Compound; Space group; Case; Theory; Margin from the conduction edge up to the lowest empty d level by G0W0 from r2SCAN [eV]
Co1 Cr1 F6; No. 2; start: r²SCAN; spin-polarised G0W0 from r2SCAN; 0.00
tetragonal spinel CaMn₂O₄; -; start: r²SCAN; spin-polarised G0W0 from r2SCAN; 0.00